DFT results

orthorhombic Cs2TeS2 in Imm2, No. 44; DFT-r2SCAN; calculated Eg^dir: 1.48 eV
β-Al2TiO5 in Cmcm; r2SCAN+rVV10; ω_max(Γ) without LO-TO splitting: 901 cm⁻¹; Raman efficiency of the most intense line between 120 and 400 cm⁻¹: 70.3 10⁻⁹ per cm and steradian; total Raman dS/dΩ (non-LO modes, 120–400 cm⁻¹): 306.3 10⁻⁹ per cm and steradian; Raman area ratio A_peak/A_total (strongest peak within 120–400 cm⁻¹ over full spectrum): 9 %